DFT results

## antiperovskite Fe4N
r2SCAN results
density: 7.24 g/cm³
energy above competing phases: 21 meV/atom
cohesive energy: 4.75 eV/atom
states at Fermi level: 0.48 per eV per atom
experiment: density 7212 kg/m³ (E2_1 cubic)

## double perovskite Ba2YSbO6 in Fm-3m
r2SCAN results
density: 6.44 g/cm³
energy above competing phases: -110 meV/atom
cohesive energy: 5.73 eV/atom

## tetragonal Sr3Ta2O7 in I4/mmm
r2SCAN results
density: 7.31 g/cm³
energy above competing phases: 78 meV/atom
cohesive energy: 6.53 eV/atom
states at Fermi level: 0.20 per eV per atom

## BaSr4O5 in C2/m
r2SCAN+U results
density: 5.24 g/cm³
energy above competing phases: 17 meV/atom

## cubic As in I213
r2SCAN+rVV10 results
density: 5.30 g/cm³
energy above competing phases: 37 meV/atom
cohesive energy: 3.02 eV/atom
experiment: As (R-3m): cohesive energy 302.5 kJ/mol, or 3.135 eV per atom; As (α, R-3m): density 5.727 g/cm³ (293 K)

## tetragonal AgAlSnS4 in I-4
r2SCAN results
density: 3.75 g/cm³
energy above competing phases: 28 meV/atom
cohesive energy: 3.78 eV/atom

## tetragonal CrHfF6 in I4/mmm
r2SCAN+U results
density: 4.13 g/cm³
energy above competing phases: 34 meV/atom

## Zn3Te2Se in Cc
r2SCAN+rVV10 results
density: 5.62 g/cm³
energy above competing phases: 13 meV/atom
cohesive energy: 2.75 eV/atom